{"compound": "CaPb2P2", "space_group": "P-3m1, no. 164", "system": "same cell size and shape as CaCd2P2", "method": "PBEsol+D3(BJ)", "density of states within about 0.2 eV of the Fermi energy [states/eV per atom]": 0.315}
{"compound": "ZrHfCN", "space_group": "P4/mmm", "method": "DFT-PBE", "density of states within about 0.2 eV of the Fermi energy [states/eV per atom]": 0.229, "mean carrier speed at the Fermi energy [10⁵ m/s]": 8.683}
{"compound": "NiMo", "space_group": "Pm-3m, no. 221", "system": "same cell size and shape as WMo", "method": "DFT-PBEsol", "density of states within about 0.2 eV of the Fermi energy [states/eV per atom]": 1.966, "largest atomic spin magnetic moment [μB]": 0.000, "unscreened plasma energy averaged over polarisation directions [eV]": 5.712, "mean ρ0 × λ over crystal directions [10⁻¹⁶ Ω m²]": 5.239}
{"compound": "3C-Ag", "system": "external pressure of 10 GPa", "method": "SCC-DFTB (tight binding)", "density of states within about 0.2 eV of the Fermi energy [states/eV per atom]": 0.313, "mean carrier speed at the Fermi energy [10⁵ m/s]": 12.19}